Computed values

1. lead rhenium oxide PbRe2O6 (R-3m), +2.4% uniaxial deformation along [0001]: DFT-PBE applied uniaxial stress (σ > 0 for tension) 8.623 GPa
2. FeCoPt intermetallic (Imm2): DFT-PBE (remark: doubtful: it includes the strain energy of another functional's geometry) formation energy per atom -0.1 eV atom⁻¹
3. nickel sulfide Ni5S8 (C2/m), -2% (001) biaxial strain: DFT-PBE density of states N(E) averaged over approximately E_F ± 0.4 eV 0.575 states/eV per atom, strain energy 5.363 meV per atom, average in-plane stress (tensile positive) -2.622 GPa
4. cadmium tin oxide CdSn3O4 (P4mm): HSE06@PBE calculated band-gap energy 0.9 eV
5. WMoSi4 (P2), +3% uniaxial strain along [100]: WC calculated band-gap energy 0.0 eV
6. ordered GaSb0.75P0.25 (P-43m): DFT-r2SCAN polycrystalline Poisson's ratio ν (Hill average) 0.238, H_V (empirical estimate) 5.760 GPa, polycrystalline longitudinal sound velocity 4.580 km/s, v_t (polycrystal) 2.686 km/s, elastic-constant Debye temperature T_D 297.4 K
7. CoNiB (Fmmm), at 16 GPa: SCAN density of states N(E) averaged over approximately E_F ± 0.2 eV 0.723 states/eV per atom, spin polarization near E_F -36.91 %, maximum spin magnetic moment on a single atom 1.180 Bohr magnetons
8. BaRu2Bi2 intermetallic (I4/mmm): DFT-PBE (remark: without LO-TO splitting) maximum zone-center phonon frequency (no LO-TO splitting) 195 cm^-1
9. As1 In3 N1 Sb1 (P3m1), -0.8% (0001) biaxial strain: DFT (LDA) density of states N(E) averaged over approximately E_F ± 0.4 eV 0.165 states/eV per atom
10. YAlO3 (yttrium orthoaluminate) (R32): PBE0 calculated band-gap energy 6.5 eV
11. ordered Cd0.5Mg0.5S0.5Se0.5 (Pmm2): DFT-r2SCAN directional harmonic mean hole mass ⟨1/m_h*⟩⁻¹ 0.473 m_0
12. NiCuAl2 (P4/mmm), -1% biaxial strain in the (001) plane: DFT-PBE (remark: without LO-TO splitting) maximum zone-center phonon frequency (no LO-TO splitting) 336 cm^-1
13. vanadium rhenium sulfide VReS4, two-dimensional crystal, isotropic in-plane strain of -2%: BLYP (remark: doubtful) directional harmonic mean hole mass ⟨1/m_h*⟩⁻¹ 1.596 m_0
14. V6O13 (hexavanadium tridecaoxide) (C2/m): HSE03 maximum spin magnetic moment on a single atom 0.815 Bohr magnetons
15. rubidium palladium platinum carbide Rb4PdPtC4 (C2/m), [010]–[100] shear strain: +1.5%: DFT-PBE (remark: doubtful) directional harmonic mean hole mass ⟨1/m_h*⟩⁻¹ 0.519 m_0
16. wurtzite lithium chloride, -0.8% (0001) biaxial strain: DFT-PBEsol strain energy 0.390 meV per atom, average in-plane stress (tensile positive) -0.297 GPa
17. yttrium scandium nitride YSc2N3 (I4/mmm), -2.25% (110) biaxial strain: AM05 volume 12 Å³ per atom
18. CoPdSi (F-43m): PET-OMat-S (machine-learned potential) formation energy per atom -0.4 eV atom⁻¹
19. tantalum ruthenium phosphide Ta3Ru3P2 (Pm): DFT-PBEsol calculated band-gap energy 0.0 eV
20. wurtzite cadmium sulfide: GW (G₀W₀@PBE) calculated lowest direct band-gap energy E_dir 2.039 eV; vs measured: band gap = 2.4 eV (bulk)
21. As1 Ni6 P3 Sc1 (P-6m2): DFT-PBEsol density of states N(E) averaged over approximately E_F ± 0.4 eV 0.561 states/eV per atom
22. ordered GaAs0.4Sb0.6 (R3m), -1% (0001) biaxial strain: DFT-PBEsol strain energy 2.325 meV per atom, average in-plane stress (tensile positive) -1.335 GPa
23. ordered Hf0.5Ti0.5S2, two-dimensional crystal: DFT-r2SCAN E_vac − E_VBM 6.4 eV
24. WO3 (Pm-3m), -3% uniaxial strain along [110], other dimensions held: GW (G₀W₀@PBE) calculated band-gap energy 1.0 eV; vs measured: unstrained WO3 (P21/c): band gap = 2.76 eV
25. C2 Si1 Zr1 (P3m1): SevenNet-l3i5 (machine-learned potential) formation energy per atom 0.0 eV atom⁻¹
26. Hf1 S1 Se1 (P-3m1): SCAN calculated lowest direct band-gap energy E_dir 1.241 eV
27. magnesium cobalt tin sulfide MgCo2Sn2S2 (C2/m), -4.5% biaxial (001) strain at constant perpendicular cell length: DFT-PBE net magnetic moment μ 0.0 μB/atom
28. ordered W0.5Mo0.5N (P-3m1), +1% (0001) biaxial strain: DFT-PBEsol density of states N(E) averaged over approximately E_F ± 0.2 eV 0.457 states/eV per atom, mean Fermi speed 7.077 10⁵ m/s
29. ordered Sn0.5Ge0.5Si2N4 (Pm), -2% (001) biaxial strain: PET-OMat-S (machine-learned potential) strain energy 9.559 meV per atom, average in-plane stress (tensile positive) -6.612 GPa
30. ordered Hf0.75Zr0.25O2 (I-42m), +2% uniaxial deformation along [001]: HSE06@PBE calculated lowest direct band-gap energy E_dir 6.487 eV
31. Ta5Pt3Si8 (Pm), +1.5% biaxial strain in the (001) plane: DFT-PBEsol density of states N(E) averaged over approximately E_F ± 0.4 eV 0.411 states/eV per atom, strain energy 4.882 meV per atom, average in-plane stress (tensile positive) 3.437 GPa
32. Ba1 Bi1 F1 S2 (P4/nmm): PBE+D3(BJ) formation energy per atom -1.9 eV atom⁻¹